Crystal	Space group	Case	Theory	Remark	Result
Al2F9Sc	P-3m1, No. 164	-	HSE06	-	calculated band-gap energy 9.35 eV
Lu3FeSb	Pm-3m	-	HSE06	-	lowest zone-center optical phonon frequency (negative if imaginary) 58.31 cm^-1
CuLaOS	Cmme, No. 67	-	PBEsol	-	compression modulus 82 GPa
GeTaTi	Fmmm, No. 69	-	PET-MAD-S 1.6 (machine-learned potential)	without LO-TO splitting	ω_max(Γ) 313 cm^-1
InSn	P4/mmm, No. 123	-	optPBE-vdW	without LO-TO splitting	ω_max(Γ) 82 cm^-1
MnS	Cmc2_1, No. 36	-	PBEsol	-	calculated band-gap energy 1.14 eV
ThSi2-type YSi2	I41/amd	-1.5% uniaxial strain along [100]	PET-OMat-S (machine-learned potential)	-	lowest zone-center optical phonon frequency (negative if imaginary) 91.12 cm^-1
CoZn2Zr3	P4/mmm, No. 123	-	PBEsol+SOC	not the ground state; doubtful	calculated band-gap energy 0.00 eV